Calculated properties

Calculations on LaCrIrO6 [P-31c, #163] (T/K = 300) with r2SCAN+U yield a phonon thermal conductivity along the a axis of 4.7 W/mK, a lattice thermal conductivity along the b axis of 4.7 W/mK and a c-axis phonon thermal conductivity kph of 4.1 W/mK. With r2SCAN+U, we obtain for BiMnVO5 [P-1, #2] (T/K = 600) a lattice thermal conductivity (kL) of 1.8 W/mK, a lattice contribution to thermal conductivity in the isotopically pure limit of 1.8 W/mK, a phonon thermal conductivity κph in grains of size 100 nm of 1.5 W/mK, a phononic thermal diffusivity of 0.68 mm²/s, a constant-volume heat capacity of 2.71 MJ/(m³ K) and a heat-capacity-weighted anharmonic linewidth (% of frequency) of 6.4. Calculations on ZnMn2O4 [I41/amd] (at 300 K) with r2SCAN+U yield a phonon thermal conductivity along the a axis of 22 W/mK, a lattice thermal conductivity along the b axis of 22 W/mK and a c-axis phonon thermal conductivity kph of 12 W/mK. Calculations on Na3Ca2BiO6 [Fddd, #70] (T/K = 600) with DFT (r2SCAN) yield a lattice thermal conductivity (kL) of 2.0 W/mK, a lattice contribution to thermal conductivity in the isotopically pure limit of 2.0 W/mK, a phonon thermal conductivity κph in grains of size 100 nm of 1.6 W/mK, a phononic thermal diffusivity of 0.68 mm²/s, a constant-volume heat capacity of 2.96 MJ/(m³ K) and a heat-capacity-weighted anharmonic linewidth (% of frequency) of 5.7. Calculations on Li3AuS2 [Ibam, #72] (T/K = 300) with DFT (r2SCAN) yield a phonon thermal conductivity along the a axis of 3.1 W/mK, a lattice thermal conductivity along the b axis of 2.8 W/mK and a c-axis phonon thermal conductivity kph of 3.6 W/mK. With r2SCAN+rVV10, we obtain for BaIn2Te2S2 [Cccm, #66] (T/K = 600) a lattice thermal conductivity (kL) of 0.71 W/mK, a lattice contribution to thermal conductivity in the isotopically pure limit of 0.71 W/mK, a phonon thermal conductivity κph in grains of size 100 nm of 0.61 W/mK, a phononic thermal diffusivity of 0.58 mm²/s, a constant-volume heat capacity of 1.23 MJ/(m³ K) and a heat-capacity-weighted anharmonic linewidth (% of frequency) of 6.7. Calculations on CeVO4Cl [C2/m, #12] (T/K = 300) with DFT (r2SCAN) yield a phonon thermal conductivity along the a axis of 2.8 W/mK, a lattice thermal conductivity along the b axis of 2.4 W/mK and a c-axis phonon thermal conductivity kph of 3.1 W/mK. Calculations on CoAuO2 [R-3m] (at 600 K) with r2SCAN+U yield a lattice thermal conductivity (kL) of 31 W/mK, a lattice contribution to thermal conductivity in the isotopically pure limit of 31 W/mK, a phonon thermal conductivity κph in grains of size 100 nm of 21 W/mK, a phononic thermal diffusivity of 8.8 mm²/s, a constant-volume heat capacity of 3.46 MJ/(m³ K) and a heat-capacity-weighted anharmonic linewidth (% of frequency) of 1.1. Calculations on Tb2OSeF2 [P63/m] (at 300 K) with DFT (r2SCAN) yield a phonon thermal conductivity along the a axis of 2.1 W/mK, a lattice thermal conductivity along the b axis of 2.1 W/mK and a c-axis phonon thermal conductivity kph of 6.2 W/mK. With DFT (r2SCAN), we obtain for YAgTe2O8 [I-4, #82] (T/K = 600) a phonon thermal conductivity along the a axis of 1.5 W/mK, a lattice thermal conductivity along the b axis of 1.5 W/mK and a c-axis phonon thermal conductivity kph of 1.2 W/mK. Calculations on Zn3GaCr8S16 [R3m, #160] (T/K = 600) with DFT (r2SCAN) (remark: metallic, and in good metals electrons carry most of the heat; the lattice part leaves out scattering by electrons, so may be too high) yield a lattice thermal conductivity (kL) of 8.2 W/mK, a lattice contribution to thermal conductivity in the isotopically pure limit of 8.2 W/mK, a phonon thermal conductivity κph in grains of size 100 nm of 4.7 W/mK, a phononic thermal diffusivity of 3.6 mm²/s, a constant-volume heat capacity of 2.24 MJ/(m³ K) and a heat-capacity-weighted anharmonic linewidth (% of frequency) of 1.5. With DFT (r2SCAN), we obtain for HfZr3O8 [P1, #1] (T/K = 600) a phonon thermal conductivity along the a axis of 4.1 W/mK, a lattice thermal conductivity along the b axis of 4.6 W/mK and a c-axis phonon thermal conductivity kph of 4.1 W/mK. Calculations on Dy2CuB8O16 [P21/c, #14] (T/K = 300) with DFT (r2SCAN) yield a phonon thermal conductivity along the a axis of 6.1 W/mK, a lattice thermal conductivity along the b axis of 3.3 W/mK and a c-axis phonon thermal conductivity kph of 3.1 W/mK. With DFT (r2SCAN), we obtain for BaRh(PO4)2 [C2/m, #12] (T/K = 600) a lattice thermal conductivity (kL) of 1.3 W/mK, a lattice contribution to thermal conductivity in the isotopically pure limit of 1.3 W/mK, a phonon thermal conductivity κph in grains of size 100 nm of 1.2 W/mK, a phononic thermal diffusivity of 0.48 mm²/s, a constant-volume heat capacity of 2.68 MJ/(m³ K) and a heat-capacity-weighted anharmonic linewidth (% of frequency) of 6.4. Calculations on ScP5 [P21/m, #11] (T/K = 300) with DFT (r2SCAN) yield a phonon thermal conductivity along the a axis of 8.2 W/mK, a lattice thermal conductivity along the b axis of 11 W/mK and a c-axis phonon thermal conductivity kph of 11 W/mK. Calculations on orthorhombic perovskite SmFeO3 (T/K = 600) with r2SCAN+U yield a phonon thermal conductivity along the a axis of 2.9 W/mK, a lattice thermal conductivity along the b axis of 3.4 W/mK and a c-axis phonon thermal conductivity kph of 3.3 W/mK.